Computed values

1. Si(100)-(2×1), with one H on each dimer atom, etch step H2O2(g) → H2O (near the surface, with no covalent bond to it) + O (on its neighbour Si and the site's own Si), with the surface's Si-Si (the named bond) parted (the first reaction of H2O2 near the Si-Si back bond of (*Si)SiF3; once the site has reacted with 2 HF), 1.18 nm² cell: HSE06-D3(BJ)//r2SCAN+rVV10 with a CCSD(T) cluster correction (remark: not checked against measurements) binding energy of the reactant on the surface before reaction (negative if bound) -0.30 eV, reaction energy relative to the separated reactants -5.87 eV
2. a-SiO2 (4.1 OH/nm²), etch step (*O)3SiF + NH3(g) → (*O)2SiF(NH2) + *OH (NH3 breaking the Si-O back bond), Si site with initial bond lengths Si-F 1.58 Å and Si-O 1.60, 1.61, 1.63 Å, breaking the 1.61 Å bond, 1.45 nm² cell: rev-vdW-DF2//r2SCAN+rVV10 (remark: not checked against measurements; one patch of a glass that a learned potential made; one site of one small amorphous model; the reference surface relaxed to a lower form; the surface is metastable, as it has a lower form) initial-state adsorption energy Ead (negative for binding) -0.70 eV, product energy relative to the separated reactants -0.70 eV, energy of reaction from isolated reactants to product at the most favorable site sampled -0.76 eV